Formula, Case, Method, "min. d(Zr–C), adsorbate Zr to surface C [Å]"
ZrCl4 adsorbed on bare TiC(100), "coverage 0.82 per nm², intact", rev-vdW-DF2, 2.12